First-principles data

According to HSE06+D3, NbSe2Br2 in C2/m has a calculated least direct gap of 1.64 eV, a density of 5.66 g/cm³ and an energy above competing phases of -36 meV/atom.

At the HSE06 level, Mg2ZnWN4 in Pmn21 shows a calculated least direct gap of 4.45 eV and a calculated band gap with spin-orbit coupling of 4.33 eV.

At the r2SCAN level, SbPSe3 in P3 shows a calculated least direct gap of 1.14 eV.

At the r2SCAN level, Al3BC3 in P6_3/mmc shows a calculated least direct gap of 2.70 eV.

According to r2SCAN, Ag3GeS3Cl in Cmc2_1 has a calculated least direct gap of 0.75 eV.

According to HSE06, NaN3 in Cm has a calculated least direct gap of 5.13 eV.

At the r2SCAN+rVV10 level, K2Na2Se3S3 in P1 shows a calculated least direct gap of 1.44 eV.

At the HSE06 level, SrPb2As2 in P-3m1 shows a calculated least direct gap of 0.22 eV.